Formula & Space group & Case & Functional & Remark & Log10 of the equilibrium concentration per lattice site at 400 °C (stoichiometric crystal) & Log10 of the equilibrium concentration per lattice site at 400 °C (0.2 at.% excess Al) & Log10 of the equilibrium concentration per lattice site at 400 °C (0.2 at.% excess Ni) \\
\hline
orthorhombic Al3 Ni5 & Cmmm, #65 & V$_{Ni}$ center, site of multiplicity 4 and symmetry ..2/m, with the a axis shorter than b & RPBE + dilute-defect thermodynamics with r2SCAN vibrations & the same calculation in r2SCAN missed its lab check on diffusion in compounds & -8.1 & -7.7 & -8.6 \\